DFT results

r²SCAN+rVV10 shifted to the HSE06 gap predicts that C16H16Br2O4S2 (C2/c) has a RI (589 nm, ⊥ bc plane) of 1.68, a refractive index for 589 nm light polarised parallel to the b-axis of 1.85 and a refractive index along the c axis at 589 nm of 1.91.
r²SCAN+rVV10 shifted to the HSE06 gap predicts that Rb2Hg2PdBr8 (C2/m, monoclinic) has an index of refraction at 589 nm for light polarized 16° from the c-axis of 1.93, a refractive index for 589 nm light polarised parallel to the b-axis of 2.02 and a n (λ = 589 nm, E at 35° to a) of 2.27.
r²SCAN+rVV10 shifted to the HSE06 gap gives TmHI2 (R3m, rhombohedral) a no(589 nm) of 2.45 and a refractive index along the c axis at 589 nm of 2.41.
r²SCAN shifted to the HSE06 gap predicts that ZnSnP2O7 (P-1) has an index of refraction at 589 nm for light polarized 33° from the c-axis of 1.84, a principal refractive index at 589 nm (30° from b) of 1.87 and a n (λ = 589 nm, E at 37° to a) of 1.94.